| crystal | space group | system | method | net magnetic moment μ [μ_B/atom] |
|---|---|---|---|---|
| Co3NiCu2 | P-6m2 | (11-20) surface, 7.4 Å film | r2SCAN | 1.0 |
| FeCoSb4 | P2/m | (110) surface, 11.2 Å film | PBEsol | 0.1 |